DFT results

compound  case  functional  remark  result
methylated amorphous SiO2 (a model of SiOCH), with 2.8 Si-CH3 and 1.4 OH per nm²  (1,3-cyclohexadiene)(p-cymene)ruthenium adsorbed on a full inhibitor layer of (dimethylamino)trimethylsilane (bound by SiMe3(NMe2) + H* → SiC3H9* + C2H7N; 0.7 per nm²), 1.45 nm² cell, gas at 10 Pa  transition-state theory on optB88-vdW//r2SCAN+rVV10  not checked against measurements; one patch of a glass that a learned potential made; the slab may have a lower form; with estimated vibrations  log10 of the equilibrium fractional coverage by the intact molecule, ignoring reactions (250 °C) -5.1
amorphous HfO2 with 6.7 OH per nm²  tetrakis(dimethylamido)hafnium adsorbed on a full inhibitor layer of benzenethiol (bound by PhSH + OH* → C6H5S* + H2O; 4.2 per nm²), 1.19 nm² cell, gas at 10 Pa  transition-state theory on r2SCAN+rVV10  not checked against measurements; one patch of a glass that a learned potential made; with estimated vibrations  log10 of the equilibrium fractional coverage by the intact molecule, ignoring reactions (250 °C) -8.9
amorphous WO3 with 4.1 OH per nm² (a model of tungsten's native oxide)  MoCl5 adsorbed on a full inhibitor layer of butanethiol (bound by BuSH + OH* → C4H9S* + H2O; 4.1 per nm²), less one molecule per cell,, 1.46 nm² cell, gas at 10 Pa  transition-state theory on optB88-vdW//r2SCAN+rVV10  not checked against measurements; one patch of a glass that a learned potential made; with estimated vibrations  log10 of the equilibrium fractional coverage by the intact molecule, ignoring reactions (400 °C) -2.3
clean (110) surface of molybdenum  bis(ethylcyclopentadienyl)ruthenium adsorbed on a full inhibitor layer of aniline (bound by aniline → C6H6N* + ½ H2; 2.6 per nm²), less one molecule per cell,, A = 1.54 nm², P = 10 Pa  transition-state theory on optB88-vdW//r2SCAN+rVV10  not checked against measurements; with estimated vibrations  log10 of the equilibrium fractional coverage by the intact molecule, ignoring reactions (250 °C) -3.2
amorphous Si3N4 with 4.3 NH2 and 4.3 NH per nm², carrying the product of N-H* + RuCp2 → N-Ru(C5H5)* + CpH  H2 adsorbed, A = 1.16 nm², P = 10 Pa  transition-state theory on HSE06-D3(BJ)//r2SCAN+rVV10  not checked against measurements; one patch of a glass that a learned potential made; the reference surface relaxed to a lower form; the slab has a lower form  log10 of the equilibrium fractional coverage by the intact molecule, ignoring reactions (250 °C) -8.0
a-Al2O3 slab with 7.2 surface OH per nm²  WCl5 adsorbed on a full inhibitor layer of acetylacetone (enol) (bound by Hacac + OH* → C5H7O2* + H2O; 3.6 per nm²), A = 1.11 nm², P = 10 Pa  transition-state theory on HSE06-D3(BJ)//r2SCAN+rVV10  not checked against measurements; one patch of a glass that a learned potential made; the slab has a lower form; with estimated vibrations  log10 of the equilibrium fractional coverage by the intact molecule, ignoring reactions (400 °C) -8.2
bare W(110)  bis(ethylbenzene)molybdenum adsorbed on a full inhibitor layer of butanal (bound by butanal → C4H7O* + ½ H2; 4.0 per nm²), 1.48 nm² cell, gas at 10 Pa  transition-state theory on r2SCAN+rVV10  not checked against measurements; with estimated vibrations  log10 of the equilibrium fractional coverage by the intact molecule, ignoring reactions (250 °C) -7.6
bare Ru(0001)  RuO4 adsorbed on a full inhibitor layer of butanal (bound by butanal → C4H7O* + ½ H2; 3.8 per nm²), less one molecule per cell,, 1.57 nm² cell, gas at 10 Pa  transition-state theory on optB88-vdW//r2SCAN+rVV10  not checked against measurements; its electronic state is in doubt; with estimated vibrations  log10 of the equilibrium fractional coverage by the intact molecule, ignoring reactions (250 °C) 0.0